rhombohedral In2Ga2P3As [R3m], neutral Ga-on-In antisite (site 2 of 4), 48-atom cell, from the pure elements by PET-OMat-S (machine-learned potential) -> formation energy -0.51 eV
monoclinic InAl4As2Sb3 [Cm] by GGA-PBEsol -> formation energy -0.20 eV/atom
BaTiO3 [C2221], Pt substituting for Ti (site 1 of 2), 1 in 6 by HSE (remark: doubtful: it includes the strain energy of another functional's geometry) -> substitution energy 8.36 eV
AgZn2Ga [R3m], (11-20) surface, 8.7 Å film by optB86b-vdW -> work function 4.27 eV
(100) tetragonal HfCo2Al5 surface [I4/mmm], 3.9 Å film by PET-OMat-S (machine-learned potential) -> surface energy 1.90 J/m2
orthorhombic TiWAs2 [Pmc21] by GGA-PBEsol -> density of states within about 0.4 eV of the Fermi level 0.436 states/eV per atom
(001) tetragonal V2MoO6 surface [P42/mnm], 12.3 Å film by GGA-PBEsol (remark: doubtful) -> work function 4.38 eV
PtPbBi6I12 [R-3], Se substituting for I (2-fold site), 1 in 24 by HSE06+D3(BJ) (remark: doubtful: it includes the strain energy of another functional's geometry) -> substitution energy 1.04 eV
trigonal Nb3Si5C8 [P3m1], Ta substituting for Nb (site 3 of 3), 8.33% Ta by MGGAC -> density of states within about 0.4 eV of the Fermi level 0.318 states/eV per atom
tetragonal Ru2Al3 [I4/mmm], Bi substituting for Ru, 1 in 10 by r2SCAN-L (remark: doubtful: the average over energy may be far from the value at the Fermi level itself, and can even change the other way) -> density of states within about 0.4 eV of the Fermi level 0.299 states/eV per atom
tetragonal ScCrO4 [I41/amd] by r²SCAN -> density of states within about 0.4 eV of the Fermi level 0.313 states/eV per atom, spin polarisation near the Fermi level 99.55 %, largest spin moment on one atom 0.866 μB
orthorhombic Hf2Pd2Au [Cmcm] by GGA-PBEsol -> lowest optical phonon at the zone centre (negative if imaginary) 51.97 cm⁻¹
FePt5 [P-62m] by GGA-PBEsol -> magnetic moment 0.81 μB/atom
CuCr2Te4 [I41/amd], Bi substituting for Cu, 1 in 4 by r²SCAN -> substitution energy 1.07 eV
Sr2SiO4 [Fddd] by r2SCAN+D4 (remark: doubtful: it includes the strain energy of another functional's geometry) -> formation energy -3.31 eV/atom [experimental value: Sr2SiO4 (orthorhombic, Pnma): formation enthalpy = -2305 kJ/mol, or -3.413 eV/atom (298 K)]
La2NiAgZn [P21/m], (010) surface, 9.0 Å film by HISS+SOC -> work function 3.15 eV